formula & system & functional & remark & result \\
\hline
pristine (-111) facet of monoclinic-phase HfO2 & ordered monolayer of the phosphonic acid C2H7O3P (R-PO(OH)2 → RPO3H* + H*, R = ethyl, H* on a surface anion), 2.29 molecules per nm², 1 per cell & optB88-vdW on rev-vdW-DF2 geometries & not checked against measurements; protons moved, so the layer isn't quite the equation's product & reaction energy per molecule (from the uncoated surface and the gas, negative if favourable) -3.90 eV \\
H-terminated Si(111) (one H per surface Si atom) & ordered monolayer of the alkene C8H8 (Si-H* + R-CH=CH2 → Si-CH2CH2R*, R = phenyl), 3.13 molecules per nm², 2 per cell & BEEF-vdW on rev-vdW-DF2 geometries & not checked against measurements & reaction energy per molecule (from the uncoated surface and the gas, negative if favourable) -1.36 eV \\
clean TiN(100) surface & ordered monolayer of the carboxylic acid C13H10O2 (R-COOH → RCOO* + ½ H2, R = biphenyl-4-yl), 4.48 molecules per nm², 2 per cell & optB88-vdW on rev-vdW-DF2 geometries & not checked against measurements & reaction energy per molecule (from the uncoated surface and the gas, negative if favourable) -3.39 eV \\
pristine Cu(100) & ordered monolayer of the thiol C12H23F3S (R-SH → RS* + ½ H2, R = 12,12,12-trifluorododecyl), 3.94 molecules per nm², 1 per cell & optB88-vdW on rev-vdW-DF2 geometries & not checked against measurements; without the metal adatoms that real thiolates bind & reaction energy per molecule (from the uncoated surface and the gas, negative if favourable) -2.85 eV \\
bare rutile TiO2(110) & ordered monolayer of the phosphonic acid C8H19O3P (R-PO(OH)2 → RPO3H* + H*, R = octyl, H* on a surface anion), 3.49 molecules per nm², 2 per cell & rev-vdW-DF2 & not checked against measurements; sensitive to the slab's thickness; protons moved, so the layer isn't quite the equation's product & reaction energy per molecule (from the uncoated surface and the gas, negative if favourable) -2.93 eV; reaction energy per area (from the uncoated surface and the gas, negative if favourable) -10.2 eV/nm² \\
silanol-terminated alpha-quartz SiO2(0001) (9.7 OH nm⁻², all geminal) & ordered monolayer of the aminosilane C15H35NOSi (O-H* + R-SiMe2(NMe2) → O-SiMe2R* + HNMe2, R = 11-hydroxyundecyl), 2.44 molecules per nm², 2 per cell & r²SCAN+rVV10 on rev-vdW-DF2 geometries & not checked against measurements & reaction energy per molecule (from the uncoated surface and the gas, negative if favourable) -1.30 eV \\
bare Mo(110) & ordered monolayer of the phosphonic acid C12H24F3O3P (R-PO(OH)2 → RPO3H* + ½ H2, R = 12,12,12-trifluorododecyl), 3.58 molecules per nm², 1 per cell & r²SCAN+rVV10 on rev-vdW-DF2 geometries & not checked against measurements & reaction energy per molecule (from the uncoated surface and the gas, negative if favourable) -3.89 eV; work function of the uncoated surface 4.76 eV \\
pristine (001) facet of monoclinic-phase WO3 & ordered monolayer of the phosphonic acid C12H27O3P (R-PO(OH)2 → RPO3H* + H*, R = dodecyl, H* on a surface anion), 1.84 molecules per nm², 1 per cell & rev-vdW-DF2 & not checked against measurements; protons moved, so the layer isn't quite the equation's product & reaction energy per molecule (from the uncoated surface and the gas, negative if favourable) -2.83 eV; reaction energy per area (from the uncoated surface and the gas, negative if favourable) -5.2 eV/nm² \\